According to r²SCAN+rVV10, SbTe glass (atomic ratio Sb:Te = 43:57) (remark: a learned potential made the glass) has a gravimetric density of 5.870 g/cm^3, a tensile modulus of 21.1 GPa, an average coordination number Z of 2.61, a mean bond length ⟨d⟩ of 2.894 angstrom and a formation energy per atom (E_form) of 0.0111 eV/atom. According to DFT (r2SCAN), non-crystalline FeCoTaW (atomic ratio Fe:Co:Ta:W = 36:32:20:12) (remark: a learned potential made the glass) has a gravimetric density of 12.22 g/cm^3, an average coordination number Z of 12.6, a mean bond length ⟨d⟩ of 2.669 angstrom and a formation energy per atom (E_form) of 0.144 eV/atom. According to r²SCAN+rVV10, GeTeSe glass (atomic ratio Ge:Te:Se = 27:14:59) (remark: a learned potential made the glass) has a gravimetric density of 4.433 g/cm^3, a tensile modulus of 16.6 GPa, an average coordination number Z of 2.54, a mean bond length ⟨d⟩ of 2.425 angstrom and a formation energy per atom (E_form) of -0.141 eV/atom. At the r²SCAN+rVV10 level, Hf₁₇.₇Al₁₂.₉Ta₄.₂O₆₅.₂ glass (remark: a learned potential made the glass) shows a gravimetric density of 7.449 g/cm^3, a tensile modulus of 147 GPa, a mean coordination of the cations of 5.78, a mean bond length ⟨d⟩ of 2.005 angstrom and a formation energy per atom (E_form) of -3.46 eV/atom. At the DFT (r2SCAN) level, non-crystalline CoFeWB (atomic ratio Co:Fe:W:B = 50:23:13:14) (remark: a learned potential made the glass) shows a gravimetric density of 10.19 g/cm^3, an average coordination number Z of 12.2, a mean bond length ⟨d⟩ of 2.502 angstrom and a formation energy per atom (E_form) of 0.122 eV/atom. At the r²SCAN+rVV10 level, Hf₂₇Al₁₁.₆O₄₁.₈N₁₉.₇ glass (remark: a learned potential made the glass) shows a gravimetric density of 8.340 g/cm^3, a tensile modulus of 166 GPa, a mean coordination of the cations of 5.58, a mean bond length ⟨d⟩ of 2.061 angstrom and a formation energy per atom (E_form) of -2.90 eV/atom. At the r²SCAN+rVV10 level, Hf₁₇Ti₁₂.₁Ta₃.₆O₆₇.₃ glass (remark: a learned potential made the glass) shows a gravimetric density of 7.441 g/cm^3, a tensile modulus of 137 GPa, a mean coordination of the cations of 6.17, a mean bond length ⟨d⟩ of 2.042 angstrom and a formation energy per atom (E_form) of -3.49 eV/atom. At the r²SCAN+rVV10 level, Al₂₉.₆P₇.₄O₆₃ glass (remark: a learned potential made the glass) shows a gravimetric density of 2.854 g/cm^3, a tensile modulus of 109 GPa, a mean coordination of the cations of 4.37, a mean bond length ⟨d⟩ of 1.746 angstrom and a formation energy per atom (E_form) of -3.03 eV/atom. At the r²SCAN+rVV10 level, Ta₁₇.₃Ti₁₁.₄Sc₂.₂O₆₉.₂ glass (remark: a learned potential made the glass) shows a gravimetric density of 6.252 g/cm^3, a tensile modulus of 95.9 GPa, a mean coordination of the cations of 5.59, a mean bond length ⟨d⟩ of 1.952 angstrom and a formation energy per atom (E_form) of -3.16 eV/atom. At the r²SCAN+rVV10 level, amorphous Sn56In39Si5 oxide (remark: a learned potential made the glass) shows a gravimetric density of 6.471 g/cm^3, a tensile modulus of 122 GPa, a mean coordination of the cations of 5.66, a mean bond length ⟨d⟩ of 2.083 angstrom and a formation energy per atom (E_form) of -1.83 eV/atom. According to r²SCAN+rVV10, Al₁₅.₈Si₁₄.₃Hf₇.₅O₅₃.₁N₉.₄ glass (remark: a learned potential made the glass) has a gravimetric density of 4.361 g/cm^3, a tensile modulus of 126 GPa, a mean coordination of the cations of 4.57, a mean bond length ⟨d⟩ of 1.839 angstrom and a formation energy per atom (E_form) of -2.87 eV/atom. At the r²SCAN+rVV10 level, amorphous Y45Nb29Hf26 oxide (remark: a learned potential made the glass) shows a gravimetric density of 6.201 g/cm^3, a tensile modulus of 113 GPa, a mean coordination of the cations of 6.38, a mean bond length ⟨d⟩ of 2.178 angstrom and a formation energy per atom (E_form) of -3.54 eV/atom.